Simulation summary

CaMg2CdTeSe3 (Immm, no. 71) by rMS-RPBEl → CBM effective mass 0.32 m_0